First-principles data

Task: estimate the HSE06 ΔSCF on r2SCAN+rVV10 geometries result for a C atom (in C2H5Ga; bonded to 3 H and C) of reacted GaEt3 (split into C2H5Ga (on N) and 2 × C2H5 (on Si)) on bare β-Si3N4 (0001) surface (0.67 nm⁻² coverage) (remark: not checked against measurements; the surface is metastable, as it has a lower form; other products may be lower).
Answer: core-level C 1s binding-energy shift (relative to C bonded to 3 H and C in gaseous GaEt3) 1.00 eV

Q: What does RPBE ΔSCF on r2SCAN+rVV10 geometries give for a C atom (bonded to 2 H, C and Zn, and to Ni of the surface) of intact adsorbed ZnEt2 on bare NiSi(010), in the setting Pnma, whose b is the shortest axis (coverage 0.44 per nm²) (remark: not checked against measurements; the thin slab distorts; the surface is metastable, as it has a lower form; at best metastable, as a reacted form is lower)?
A: The core-level C 1s binding-energy shift (relative to C bonded to 2 H, C and Zn in gaseous ZnEt2, after adding the adsorbate-free surface's work function) is -1.33 eV.

Q: What does r2SCAN ΔSCF on r2SCAN+rVV10 geometries give for a C atom (in C5CrO5; bonded to O and Cr; C-O 1.15 Å, C-Cr 1.83 Å) of the adsorbed product of the step Cr(CO)6 → Cr(CO)5* + CO on α-cristobalite SiO2 (101) with silanol number αOH = 4.9 nm⁻² (single silanols) (0.61 nm⁻² coverage) (remark: not checked against measurements; the product may have lower forms; less sure, as electrons probably drifted into a level that the hole pulls down)?
A: The core-level C 1s binding-energy shift (relative to C bonded to O and Cr in gaseous Cr(CO)6) is -1.59 eV and the final-state (screening) part of the C 1s shift (relative to C bonded to O and Cr in gaseous Cr(CO)6) is -0.64 eV.

Task: estimate the RPBE ΔSCF on r2SCAN+rVV10 geometries result for a C atom (bonded to 3 H and N; one of 6 alike) of intact adsorbed SiMe(NMe2)3 on bare (111)-oriented copper surface (1.14 nm⁻² coverage) (remark: not checked against measurements; the hole is probably overscreened in this small cell).
Answer: core-level C 1s binding-energy shift (relative to C bonded to 3 H and N in gaseous SiMe(NMe2)3, after adding the adsorbate-free surface's work function) -0.52 eV

Task: estimate the HSE06 ΔSCF on r2SCAN+rVV10 geometries result for a C atom (bonded to H and 2 C; one of 3 alike) of intact adsorbed pyridine on hydroxylated hexagonal La2O3(0001), with 10.0 OH per nm² (coverage 0.83 per nm²) (remark: not checked against measurements; one of several forms of this termination; the surface is metastable, as it has a lower form; a little less sure, as it converged slowly).
Answer: core-level C 1s binding-energy shift (relative to C bonded to H and 2 C in gaseous pyridine, a mean over 3 such atoms) -0.93 eV

Task: estimate the HSE06 ΔSCF on r2SCAN+rVV10 geometries result for a C atom (in C5H12CuSi; bonded to 3 H and Si; one of 3 alike) of the adsorbed product of the step O-H* + Cu(hfac)(vtms) → O-Cu(vtms)* + Hhfac (vtms = vinyltrimethylsilane) on hydroxylated monoclinic HfO2(-111), with 2.3 terminal OH and 2.3 bridging OH per nm² (coverage 0.76 per nm²) (remark: not checked against measurements; the product may have lower forms).
Answer: core-level C 1s binding-energy shift (relative to C bonded to 3 H and Si in gaseous Cu(hfac)(vtms)) -0.40 eV

Q: What does PBEsol ΔSCF on r2SCAN geometries give for the C-Si pair (C_As–Si_Ga) in GaAs (gallium(III) arsenide) (charge 0, atom: C with 1 Si at 1.90 Å and 3 Ga at 2.10 Å, part of the defect) (remark: such values missed their lab check; one k-point can split like atoms by about 0.3 eV)?
A: The core-level C 1s binding-energy shift (relative to C on As's site at charge -1) is 0.55 eV.

Task: estimate the HSE06 ΔSCF on r2SCAN+rVV10 geometries result for a C atom (in a molecule with no bond to the surface; bonded to H and 2 C; one of 4 alike) of intact adsorbed benzotriazole on hydroxylated α-Al2O3(0001) slab carrying 15.3 bridging OH groups per square nanometer of surface (0.73 nm⁻² coverage) (remark: not checked against measurements).
Answer: core-level C 1s binding-energy shift (relative to C bonded to H and 2 C in gaseous benzotriazole, a mean over 4 such atoms) -1.07 eV